DFT results

With harmonic transition-state theory on RPBE//rev-vdW-DF2, we obtain for the dissociation of adsorbed SiCl4 into adsorbed SiCl3 and Cl on the Si-terminated C54-TiSi2(111) surface precovered with 1.7 C6H6/nm² (surface cell area 1.82 nm²) (remark: may be too fast, as any rise to the separated fragments isn't counted; the reactant is unbound in this method, so this means little) a log10 of the forward rate constant in s⁻¹ (200 °C) of 3.3, a log10 of the forward rate constant in s⁻¹ (300 °C) of 4.9 and a log10 of the forward rate constant in s⁻¹ (400 °C) of 6.1.